Q: What does harmonic transition-state theory on rev-vdW-DF2 give for the Ni(CH<sub>2</sub>CHCH<sub>2</sub>)<sub>2</sub>* → Ni(CH<sub>2</sub>CHCH<sub>2</sub>)(CH<sub>2</sub>CCH<sub>2</sub>)* + H* step on Ni-terminated δ-Ni<sub>2</sub>Si (100) (indexed with b < a < c) bearing a precoverage of 22.9 Ni per square nanometre (1.05 nm² cell) (remark: this method missed its lab check on clean surfaces' barriers; the program warned about an electronic state; only an estimate, as no saddle converged; may be too fast, as any rise to the separated fragments isn't counted)?
A: The log10 of the reactive sticking coefficient at 300 °C is 0.0.

Q: What does harmonic transition-state theory on r2SCAN+rVV10//rev-vdW-DF2 give for the dissociation of adsorbed NH<sub>3</sub> to adsorbed NH<sub>2</sub> and H on Mo(110) with 2.3 preadsorbed acetylacetonate ligands per nm² (1.75 nm² cell, acac: acetylacetonate) (remark: the same calculation in rev-vdW-DF2 missed its lab check on clean surfaces' barriers; the layer has a lower arrangement that the search missed; any barrier to entering the layer is left out)?
A: The log10 of the probability of reaction per impinging gas molecule at 300 °C, provided the layer does not block it is 0.0.

Q: What does harmonic transition-state theory on RPBE//rev-vdW-DF2 give for the reaction Ru(EtCp)2* → Ru(cyclo[C(CHCH3)CHCHCHCH])(EtCp)* + H* on Al-terminated RuAl(100) precovered with 1.2 (EtCp) per nm² (1.61 nm² cell) (remark: the layer rearranges into a higher form than its reference, and a lower one may exist; the search may have missed a lower arrangement of the layer; may be too fast, as any rise to the separated fragments isn't counted)?
A: The log10 of the probability of reaction per impinging gas molecule at 300 °C, provided the layer does not block it is -29.1.

Task: estimate the harmonic transition-state theory on optB88-vdW//rev-vdW-DF2 result for the reaction Si3H8* → SiH3SiH2SiH2* + H* on Si-terminated MnP-type RhSi(011) (axes b < a < c) precovered with 10.1 F per nm² (1.58 nm² cell) (remark: the same calculation in rev-vdW-DF2 missed its lab check on clean surfaces' barriers; the layer has a lower arrangement that the search missed; the surface itself rearranges; counts from the reactant's rearranged layer; may include a further rebuilding of the surface; a lower path, on which other bonds change too, may exist; the barrier may be too low, as DFT didn't follow the whole path; any barrier to entering the layer is left out; DFT didn't follow the whole path).
Answer: log10 of the probability of reaction per impinging gas molecule at 300 °C, provided the layer does not block it 0.0

Task: estimate the harmonic transition-state theory on RPBE//rev-vdW-DF2 result for the reaction Ru(Me-amd)2(CO)2* → Ru(Me-amd)(CO)2* + Me-amd* on Ru(10-15) precovered with 5.9 CH3 per nm² (1.69 nm² cell, Me-amd: N,N'-dimethylacetamidinate) (remark: the layer rearranges into a higher form than its reference, and a lower one may exist; the search may have missed a lower arrangement of the layer; may be too fast, as any rise to the separated fragments isn't counted).
Answer: log10 of the probability of reaction per impinging gas molecule at 300 °C, provided the layer does not block it -44.2

Q: What does harmonic transition-state theory on RPBE//rev-vdW-DF2 give for the reaction Ti(N(CH3)2)2Cl2* → Ti(CH3NCH2)(N(CH3)2)Cl2* + H* on Si-terminated C54-TiSi2(111) precovered with 8.8 Cl per nm² (1.36 nm² cell) (remark: the barrier may be too high, as the path starts above the reactants' lowest state; the surface itself rearranges; counts from the reactant's rearranged layer; the top may be too high, as its layer is in a higher form than the reactant's; the search may have missed a lower arrangement of the layer; may include a further rebuilding of the surface; may be too fast, as any rise to the separated fragments isn't counted)?
A: The log10 of the probability of reaction per impinging gas molecule at 300 °C, provided the layer does not block it is -28.0.

Q: What does harmonic transition-state theory on rev-vdW-DF2 give for the reaction Rh(Me-amd)(CO)2* → Rh(Me-amd)(CO)* + CO* on Rh(111) precovered with 6.4 CH3 per nm² (1.57 nm² cell, Me-amd: N,N'-dimethylacetamidinate) (remark: this method missed its lab check on clean surfaces' barriers; the saddle has no imaginary mode on a rigid slab; any barrier to entering the layer is left out; may be too fast, as any rise to the separated fragments isn't counted)?
A: The log10 of the probability of reaction per impinging gas molecule at 300 °C, provided the layer does not block it is 0.0.

Q: What does harmonic transition-state theory on optB88-vdW//rev-vdW-DF2 give for MoO<sub>2</sub>Br<sub>2</sub>* dissociation into MoOBr<sub>2</sub>* and O* on Si-terminated Mo<sub>3</sub>Si(110) with 7.4 preadsorbed Br atoms per nm² (1.35 nm² cell) (remark: the same calculation in rev-vdW-DF2 missed its lab check on clean surfaces' barriers; the layer rearranges into a higher form than its reference, and a lower one may exist; any barrier to entering the layer is left out; no saddle, and the path may rise further; may be too fast, as any rise to the separated fragments isn't counted)?
A: The log10 of the probability of reaction per impinging gas molecule at 300 °C, provided the layer does not block it is -10.0.